MoO(AsO₄) (Pnma, No. 62) was studied in r²SCAN+U, where its net magnetization equals 0.0 Bohr magnetons per atom.

BaTe3O9 (P21/m) was studied in HSE06, where its net magnetization equals 0.0 Bohr magnetons per atom.